Calculated properties

Within r2SCAN+rVV10, monoclinic Ta2PtSe4S2 [C2/m, monoclinic] is found to have a reflectance (450 nm) of 33 %, a reflectance (550 nm) of 32 %, a reflectance (633 nm) of 33 % and a reflectance (650 nm) of 33 %.
Nd5Cu5O13 [P2/m] was studied in DFT (r2SCAN), where its elastic constant (C11) equals 230 GPa, its elastic constant (C12) equals 115 GPa, its elastic constant (C13) equals 118 GPa, its elastic constant (C22) equals 339 GPa, its elastic constant (C23) equals 116 GPa and its elastic constant (C33) equals 230 GPa.